DFT results

r2SCAN molecular dynamics run on clean Pt(111) surface, one impact of a neutral 6.8 eV Xe atom, θ_i = 30° from the normal, impact parameters b_1 = 0.85 Å and b_2 = 1.93 Å (both top-layer Pt), T_s = 0 K (remark: one trajectory, not a mean) finished: kinetic energy of all atoms neither sputtered nor reflected at the end of the run (377 fs) = 2.26 eV, potential energy change at the end of the simulation (377 fs) = 1.27 eV, dissipated energy E_diss from damping that mimics the surrounding solid (end of run, 377 fs) = 0.78 eV